Computed values

Compound & Space group & System & Method & Theoretical band-gap energy [eV] \\
\hline
Hf4Pt3NiGe4 & R3m & - & HSE06 & 1.08 \\
Ag4TiTe4 & I-42m & -3% biaxial strain in the (110) plane & HSE06 & 1.53 \\
Fe₅W & P6̄2m, No. 189 & in the WNi₅ lattice & LDA & 0.00 \\
Ir₅Ru & Cmmm, No. 65 & (001) in-plane biaxial strain of +3%, no out-of-plane cell relaxation & MS1 & 0.00 \\